monoclinic HfO₂(1̄11) hydroxylated with 2.3 terminal OH, 2.3 bridging OH and 2.3 H₂O per nm², etch step *Hf + *OH + HBr(g) → *Hf-Br + H2O(g) (HBr turning OH into H2O), surface unit cell of 1.31 nm²
functional: r²SCAN+rVV10
new Hf–Br bond length in the product: 2.77 Å